Calculated properties

- LaNbSi3 (P63/mmc), Sr substituting for La, 1 in 6: PBEsol density of states within about 0.4 eV of the Fermi energy 0.414 states/eV per atom
- CoFeSi (No. 189): PET-OMat-S (machine-learned potential) (remark: without LO-TO splitting) top zone-centre optical mode 488 1/cm
- RhTa$_{2}$ (No. 140): PET-OMAD-S (machine-learned potential) stiffness matrix element C44 58.61 GPa, isotropic Poisson ratio (VRH) 0.385, longitudinal sound velocity v$_{l}$ (polycrystalline) 4.343 km s⁻¹, isotropic aggregate V$_{S}$ 1.879 km s⁻¹, Debye temperature Θ$_{D}$ from the average sound velocity 247.6 K
- Cd2SnBr6 (C2/m), sheet, 2 layers: rVV10 ionization potential (IP) 6.47 eV
- NiAs-type TiS: r2SCAN density of states within about 0.4 eV of the Fermi energy 0.617 states/eV per atom
- Mn3Co4Ga (I4/mmm): PBEsol formation energy per atom -0.11 eV/atom
- LaBiO2I2 (P4mm): r²SCAN+D3(BJ) photon energy at which the absorption coefficient reaches 10 μm⁻¹ 3.378 eV, optical reflectance for 589 nm light 20.96 %, 589 nm refractive index 2.689, extinction coefficient κ (λ = 589 nm) 0.000, 193 nm refractive index 1.716, extinction coefficient κ (λ = 193 nm) 1.411
- CaCO$_{3}$ (No. 2), (001)-oriented surface, 18.7 Å film: HSE06 ionization potential (IP) 7.11 eV
- Hg$_{2}$CdS$_{2}$Se (No. 5), Br dopant on a Se site, 1 in 4: r²SCAN+D3(BJ) unit-cell edge length a 6.995 Å, b 4.175 Å, unit-cell edge length c 9.843 Å, avg. dopant–NN distance (2 neighbors) 2.752 Å, atomic volume change ΔΩ/Ω$_{0}$ -1.459 %
- ScLa$_{3}$O$_{6}$ (No. 146): HSE06 V/N 15.7 Å³/atom
- ordered Hf$_{0.5}$Zr$_{0.5}$S$_{1.25}$Te$_{0.75}$ (No. 1), neutral antisite Te on the S sublattice (site 4 of 5), 24-atom cell: r²SCAN+D3(BJ) density of states within about 0.4 eV of the Fermi energy 0.159 states/eV per atom
- PtLa$_{8}$Ge$_{5}$ (No. 82): HSE06 theoretical energy gap between occupied and unoccupied states 0.000 eV
- VCr4Al (P4/mmm), (101) surface, 5.5 Å film: PBEsol specific surface energy 3.07 J m⁻²
- Pt$_{3}$HfS$_{8}$ (No. 12), 2D form, 2 layers: r2SCAN ionization potential (IP) 6.36 eV
- HgAg$_{2}$GeSe$_{2}$Te$_{2}$ (No. 42), (110)-oriented surface, 6.1 Å film: GAM (remark: doubtful: the cells may differ in a second way, such as a distortion that only some of them made, so their differences needn't come from the stated change) ionization potential (IP) 5.20 eV
- AlCa$_{2}$Si (No. 38): HISS density of states within about 0.2 eV of the Fermi energy 0.218 states/eV per atom, average v$_{F}$ 5.892 10⁵ m/s